PBEsol run on ordered Zn3Mo0.5W0.5N4 (space group Pm) finished: hole effective mass (harmonic mean over directions) = 1.406 m_0
AM05 run on ordered CuIn0.5Ga0.5O2 (space group P-3m1) (remark: doubtful) finished: hole effective mass (harmonic mean over directions) = 2.863 m_0
r²SCAN+rVV10 run on CSi11 (space group C2) finished: hole effective mass (harmonic mean over directions) = 0.246 m_0
PBEsol run on Ca2TiSnO6 (space group Amm2) (remark: doubtful) finished: hole effective mass (harmonic mean over directions) = 1.478 m_0
r2SCAN run on Ga2LuAlO6 (space group R3), +2% uniaxial strain along [0001] finished: hole effective mass (harmonic mean over directions) = 2.161 m_0
LDA run on ordered In0.4Al0.6N (space group R-3m), +1.2% biaxial strain in the (0001) plane finished: hole effective mass (harmonic mean over directions) = 0.770 m_0
PBEsol run on ordered AlP0.5As0.5 (space group R3m) finished: hole effective mass (harmonic mean over directions) = 0.303 m_0, GH = 42.49 GPa, VRH-averaged elastic modulus E = 108.1 GPa, elastic tensor component C11 = 144.3 GPa, elastic tensor component C12 = 51.19 GPa
mBJ run on ordered Ba0.5Ca0.5ZrO3 (space group P4/mmm) (remark: doubtful) finished: hole effective mass (harmonic mean over directions) = 1.547 m_0
LDA run on Cd3Mg4O7 (space group Imm2), -1% uniaxial strain along [010] finished: hole effective mass (harmonic mean over directions) = 1.303 m_0, E_strained − E_unstrained = 0.400 meV per atom, applied uniaxial stress (σ > 0 for tension) = -0.972 GPa
r2SCAN run on CaTiO3 (space group R3m) finished: hole effective mass (harmonic mean over directions) = 1.234 m_0
SCAN run on LiNbO3-type MgTiO3 (space group R3c) finished: hole effective mass (harmonic mean over directions) = 1.889 m_0
mBJ run on GeHf5N8 (space group I-4) finished: hole effective mass (harmonic mean over directions) = 1.721 m_0
r2SCAN run on Cu3TeS3Cl (space group R3m), +2% biaxial strain in the (0001) plane (remark: doubtful) finished: hole effective mass (harmonic mean over directions) = 0.662 m_0
PBE run on InAl2P3 (space group P3m1) finished: hole effective mass (harmonic mean over directions) = 0.308 m_0
PBE run on BaSrTiSnO6 (space group I-4) (remark: doubtful) finished: hole effective mass (harmonic mean over directions) = 1.219 m_0
PBE+D3 run on Te2Se7 (space group P1) (remark: doubtful: the gap is so narrow that the bands may be inverted) finished: hole effective mass (harmonic mean over directions) = 0.149 m_0